DFT results

rock-salt CdS in Fm-3m, V substituting for Cd, 12.5% V / r²SCAN / lattice constant a: 5.413 Å / mean distance from the doped site to its 6 nearest neighbours: 2.635 Å / change in volume per atom: -2.183 %